Rh2CoAl (space group Fm-3m, no. 225), (110) surface, thickness t = 6.3 Å
functional: PBEsol+SOC
E_vac − EF: 4.89 eV

NbNi3 (space group P6_3/mmc, no. 194), (0001) surface, thickness t = 8.5 Å
functional: HSE03
E_vac − EF: 4.83 eV

HfTa2Ge2 (space group P4/mbm, no. 127), (100) surface, thickness t = 3.5 Å
functional: DFT (LDA)
E_vac − EF: 4.76 eV

ruthenium monosulfide (space group P4/nmm, no. 129), free-standing 2D crystal, 2L
functional: optB88-vdW
E_vac − EF: 4.97 eV

Pt4S3Se5, nitrogen atom occupying a selenium lattice site (site 4 of 5) in a sheet, dopant: N, 10%
functional: DFT-r2SCAN
remark: doubtful
E_vac − EF: 5.33 eV

Hf2Si, (100) film, about 10 Å thick
functional: DFT-PBEsol
E_vac − EF: 3.09 eV

Pt2NiGe4 (space group R-3m, no. 166), (11-20) surface, thickness t = 7.8 Å
functional: DFT-PBEsol
E_vac − EF: 4.73 eV

ScRhSi3 (space group Cmmm, no. 65), (100) surface, thickness t = 3.9 Å
functional: DFT-r2SCAN
E_vac − EF: 4.57 eV

TaPt8 (space group I4/mmm, no. 139), (001) surface, thickness t = 3.9 Å
functional: DFT-r2SCAN
E_vac − EF: 5.62 eV

Pd2NiSn4 (space group R-3m, no. 166), (10-11) surface, thickness t = 10.8 Å
functional: DFT-PBEsol
E_vac − EF: 4.39 eV

FePt2, film, in (10-10) orientation,, approximately 13 Å thick, with Ru on the outermost Fe sites
functional: DFT-PBEsol
E_vac − EF: 5.46 eV

Nb4AlGeC2 (space group P-6m2, no. 187), (11-20) surface, thickness t = 6.3 Å
functional: rev-vdW-DF2
E_vac − EF: 4.00 eV

Ir2ZnGa (space group P4/mmm), (110) surface, 10.6 Å film
functional: DFT-PBEsol
E_vac − EF: 5.14 eV

La2AuZnSi2 (space group P-6m2), (11-20) surface, 6.4 Å film
functional: DFT-r2SCAN
E_vac − EF: 3.71 eV

BaIrIn2 (space group Cmcm, no. 63), (001) surface, thickness t = 16.1 Å
functional: DFT-HSE06
E_vac − EF: 3.45 eV

Ti3TaIn2 (space group P4/mmm, no. 123), (110) surface, thickness t = 9.3 Å
functional: DFT-PBEsol
E_vac − EF: 4.47 eV